Simulation summary

c-In2O3, Ge–N complex (Ge_In–N_O), charge +3, spin 1/2, on the In site with 6 O at a mean 2.19 Å, about C1 symmetry, nucleus: O with 1 Ge at 1.93 Å and 3 In at 2.19 to 2.28 Å, 2.87 Å from the atom with the most spin / HSE / p-projected spin magnetization within the atom's PAW sphere: 0.014 electrons